DFT (LDA) gives WMo3S8 (Pmm2) (+1.6% biaxial strain in the (001) plane) a calculated band gap of 0.79 eV.
DFT-PBE predicts that LiTi<sub>2</sub>Te<sub>4</sub> (Fd-3m) has a calculated band gap of 0.00 eV.
HSEsol gives Na<sub>2</sub>Hf<sub>3</sub>Cl<sub>8</sub> (R3m) a calculated band gap of 1.03 eV.
PBE+U predicts that Cu2InGaO4 (P-3m1) (-1.2% biaxial strain in the (0001) plane) has a calculated band gap of 0.47 eV.